Simulation summary

[r2SCAN with a full core hole] amorphous In-Ga mixed oxide with a molar In-to-Ga ratio of 1:1, mean spectrum of 8 random O atoms, quenched sample no. 7, free of defects, convolved with a 1 eV broadening function, energies calibrated on the observed peak of ZnO (remark: not checked against measurements; a learned potential made the glass): peak absorption cross section at the oxygen K edge (1st peak out of 2) = 1.01 Mb, σ_peak (O K-edge, 2nd of 2 peaks) = 0.80 Mb
[r2SCAN] amorphous 2:1:2 indium-gallium-zinc oxide, O atom (bonded to 3 In; 3.89 Å from the defect) at an O vacancy with one H 3.2 Å away (charge -1; as H on metal; the missing O was bonded to 1 In, 1 Ga and 2 Zn; the metals nearest to the vacant site are Ga at 1.5 Å, In at 1.9 Å, Zn at 2.2 Å, In at 3.0 Å and In at 3.6 Å) (remark: not checked against measurements; a learned potential made the glass; metals trap two of the electrons, and in HSE06 such forms are almost never as stable as charge +1; without the cell's charged background, about 0.2 eV higher per unit of positive charge; with the core hole its sign may differ): O 1s binding energy shift without final-state effects, relative to the O average in the defect-free film = -0.48 eV, O 1s binding energy shift without final-state effects, relative to the same atom in the absence of the defect = -0.17 eV